Computed values

Mg2Ti7C7O2 (No. 139) by r²SCAN+rVV10 → magnetic moment 0.00 μB/atom
Nb-Zn-Al compound NbZnAl2 (No. 123) by r2SCAN → magnetic moment 0.00 μB/atom
Ag (No. 164) by r²SCAN+rVV10 → magnetic moment 0.00 μB/atom
CaMn2O4 (Pbcm) by r²SCAN+U → magnetic moment 0.00 μB/atom
Sr16AcBi8Sc7O48 (P-1) by HSE06 → magnetic moment 0.00 μB/atom
Na8HfSi6O18 (No. 166) by r2SCAN → magnetic moment 0.00 μB/atom
calcite-type ScBO3 (R-3c) by HSEsol → magnetic moment 0.00 μB/atom
YB3O6 (No. 14) by r2SCAN → magnetic moment 0.00 μB/atom
titanium aluminum carbide (Ti12Al4C9) (No. 12) by r2SCAN → magnetic moment 0.00 μB/atom
TaWCN (No. 8) by r2SCAN → magnetic moment 0.00 μB/atom
molybdenum telluride (MoTe) (No. 176) by LDA → magnetic moment 0.00 μB/atom
Cr2TiO8 (P-3m1) by r²SCAN+rVV10 → magnetic moment 0.00 μB/atom